Calculated properties

Mg₂CdSeS₂ [Cmc2₁] by r2SCAN+rVV10, quasi-harmonic to first order -> mean linear thermal expansion from 300 to 1000 K by r2SCAN 5.6 10⁻⁶/K, thermal pressure coefficient at 300 K by r2SCAN 0.81 MPa/K, mean Grüneisen parameter at 300 K by r2SCAN 0.53, mean linear thermal expansion at 300 K by r2SCAN 4.7 10⁻⁶/K
SrZn₂Sb₂ [P-3m1] by r2SCAN+rVV10, quasi-harmonic to first order -> mean linear thermal expansion from 300 to 1000 K by r2SCAN 14.1 10⁻⁶/K, thermal pressure coefficient at 300 K by r2SCAN 2.03 MPa/K, mean Grüneisen parameter at 300 K by r2SCAN 1.35, mean linear thermal expansion at 300 K by r2SCAN with dispersion forces 13.74 10⁻⁶/K
Mg3CdTe4 [P-4m2] by r2SCAN+rVV10, quasi-harmonic to first order -> mean linear thermal expansion from 300 to 1000 K by r2SCAN 5.4 10⁻⁶/K, thermal pressure coefficient at 300 K by r2SCAN 0.57 MPa/K, mean Grüneisen parameter at 300 K by r2SCAN 0.49, mean linear thermal expansion at 300 K by r2SCAN 4.9 10⁻⁶/K
CuSb [P63/mmc] by r2SCAN+rVV10, quasi-harmonic to first order -> mean linear thermal expansion from 300 to 1000 K by r2SCAN 16.3 10⁻⁶/K, thermal pressure coefficient at 300 K by r2SCAN 4.54 MPa/K, mean Grüneisen parameter at 300 K by r2SCAN 2.13, mean linear thermal expansion at 300 K by r2SCAN with dispersion forces 15.87 10⁻⁶/K
ordered Mg₀.₂₅Cd₀.₇₅S [P-43m] by r2SCAN+rVV10, quasi-harmonic to first order -> mean linear thermal expansion from 300 to 1000 K by r2SCAN 4.5 10⁻⁶/K, thermal pressure coefficient at 300 K by r2SCAN 0.70 MPa/K, mean Grüneisen parameter at 300 K by r2SCAN 0.45, mean linear thermal expansion at 300 K by r2SCAN 3.8 10⁻⁶/K